Computed values

crystal & symmetry & case & method & N(E) within ~0.4 eV of E$_{F}$ [states/eV per atom] \\
\hline
CNb & #194 & vanadium substituting for niobium (site 1 of 2), site fraction 1/24 & HSE06 & 0.329 \\